Simulation summary

Task: estimate the PBEsol result for Pb3SnSeTe3 [P4/mmm] (remark: without LO-TO splitting).
Answer: highest phonon wavenumber at q = 0 (without LO–TO splitting) 119 cm-1

Task: estimate the PBEsol0 result for ordered Cd0.8Zn0.2S [R3m].
Answer: calculated Eg^dir 2.758 eV

Task: estimate the mBJ result for CsKHgTe [F-43m].
Answer: mh* (harmonic average over directions) 1.038 m0

Task: estimate the PBEsol result for HgZnSn2As4 [I-4] (on the lattice of HgZnSn2Sb4).
Answer: lowest optical-branch frequency at the BZ center (negative for an imaginary mode) 37.72 cm-1

Task: estimate the r2SCAN result for Cu3S2TaTe2 [Cmm2] (under 6 GPa).
Answer: ε(0) 8.8

Task: estimate the PBEsol result for Ag4Br5Fr [Immm] (cell parameters taken from FrK4Br5).
Answer: lowest optical-branch frequency at the BZ center (negative for an imaginary mode) -68.60 cm-1

Task: estimate the HSE06+D3 result for Cl2H5N [Imm2] (under 4 GPa).
Answer: calculated band gap Eg 7.37 eV

Task: estimate the mBEEF result for In8PAs5Sb2 [R3m] (remark: doubtful: it includes the strain energy of another functional's geometry).
Answer: ΔEf -0.27 eV atom⁻¹

Q: What does PBEsol give for In2SnSe [I-42d]?
A: The elastic tensor component C44 is 21.48 GPa, the Poisson's ratio (Voigt–Reuss–Hill average) is 0.325, the longitudinal sound velocity vl (polycrystalline) is 3.333 km/s, the isotropic aggregate VS is 1.696 km/s and the ΘD (elastic) is 177.2 K.

Task: estimate the r2SCAN result for Cd2Zn3S2Se3 [Imm2] (-2.25% uniaxial strain along [010]).
Answer: strain energy 2.622 meV atom⁻¹ and uniaxial stress (tension positive) -1.590 GPa

Task: estimate the HISS result for Ba2H2Se [I4/mmm].
Answer: lowest optical-branch frequency at the BZ center (negative for an imaginary mode) 73.41 cm-1

Task: estimate the r²SCAN+rVV10 result for CaCl2N2 [C2/m] (+1.6% (001) biaxial strain).
Answer: calculated Eg^dir 6.184 eV

Q: What does r²SCAN+SOC give for ordered CdGe0.5Si0.5AsP [C2]?
A: The mh* (harmonic average over directions) is 0.189 m0 and the excess enthalpy over a mechanical mixture of I-4 Cd2GeSiP4 and I-4 Cd2GeSiAs4 is 6.062 meV atom⁻¹.

Q: What does PBEsol+D3(BJ) give for LiSrP [P-6m2] (remark: doubtful)?
A: The direction-averaged optical dielectric constant is 8.551 and the n_avg (long-wavelength limit, mean over directions) is 2.924.

Task: estimate the PBEsol result for Ru4GeSi3 [R3] (at 2 GPa) (remark: without LO-TO splitting).
Answer: highest phonon wavenumber at q = 0 (without LO–TO splitting) 440 cm-1

Q: What does r2SCAN give for ordered Mg0.25Zn0.75S [P-43m]?
A: The ε(0) is 8.0.

Q: What does PBEsol give for MgOY3 [Pm-3m]?
A: The ΔEf is -1.27 eV atom⁻¹.

Q: What does r2SCAN give for Cl4Cs2Yb [I4/mmm] (remark: without LO-TO splitting)?
A: The highest phonon wavenumber at q = 0 (without LO–TO splitting) is 247 cm-1.

Q: What does LDA give for Co3N [P6322]?
A: The net spin moment is 0.57 μB per atom.

Task: estimate the r²SCAN+rVV10 result for CuNiYZn [R3m].
Answer: near-Fermi-level density of states (DOS, window half-width ≈ 0.2 eV) 0.539 states/eV per atom, average Fermi velocity 5.507 10⁵ m/s, isotropically averaged Drude plasma energy 5.650 eV, basal-plane Drude plasma energy ħω_p 6.325 eV, c-axis Drude plasma frequency 3.969 eV and direction-averaged ρλ 9.903 10⁻¹⁶ Ω m²

Task: estimate the LDA result for ordered K0.5Na0.5CN [C2/c] (remark: doubtful: it relaxed to a cell whose proportions differ from the given one's by over 8%).
Answer: me* 0.93 m0

Q: What does r2SCAN give for In5As2Sb3 [Imm2]?
A: The volumetric mass density is 5.581 g cm⁻³, the mean distance to the closest neighbouring atom is 2.719 Å, the a-axis length is 4.514 Å, the b-axis length is 22.59 Å, the c-axis lattice parameter is 6.357 Å and the In-site bond length averaged over the 4 nearest neighbours is 2.764 Å.

Q: What does optB88-vdW give for W2PtNi [Pmm2]?
A: The ΔEf is -0.08 eV atom⁻¹.

Q: What does PET-OMAD-S (machine-learned potential) give for Sc2ZnAl [Cmmm]?
A: The mean atomic volume is 18.4 A^3/atom.